bare TiN(100), reaction Ru(acac)2(CO)2 → Ru(acac)(CO)2* + acac* (Ru(acac)2(CO)2 = bis(acetylacetonato)dicarbonylruthenium), 1.78 nm² cell, gas at 10 Pa by transition-state theory on rev-vdW-DF2//r2SCAN+rVV10 (remark: this method missed its lab check on sticking probabilities; from a constrained structure, not a true saddle; the adsorbed molecule has a nearly broken bond; with estimated vibrations) → log10 of the net rate per site in s⁻¹ at 150 °C, ignoring competing reactions -28.7, log10 of the net rate per site in s⁻¹ at 250 °C, ignoring competing reactions -21.1, log10 of the net rate per site in s⁻¹ at 350 °C, ignoring competing reactions -16.0, log10 of the net rate per site in s⁻¹ at 450 °C, ignoring competing reactions -12.3
amorphous HfO2 with 6.7 OH per 100 Å² of surface, reaction MoO2Cl2 → MoO2Cl* + Cl* at a full inhibitor layer of bis(dimethylamino)dimethylsilane (bound by SiMe2(NMe2)2 + H* → SiC4H12N* + C2H7N; 1.7 per nm²), less one molecule per cell,, 1.19 nm² surface unit cell, gas-phase pressure of 10 Pa by transition-state theory on optB88-vdW//r2SCAN+rVV10 (remark: not checked against measurements; from a constrained structure, not a true saddle; in the adsorbed product the ligand only bridges to the surface; no saddle was found; one patch of a glass that a learned potential made; the product can fall back, so it assumes a further step that takes 1 s; with estimated vibrations) → log10 of the net rate per site in s⁻¹ at 250 °C, ignoring competing reactions -1.1, log10 of the net rate per site in s⁻¹ at 400 °C, ignoring competing reactions -3.6, log10 of the net rate per site in s⁻¹ at 550 °C, ignoring competing reactions -5.4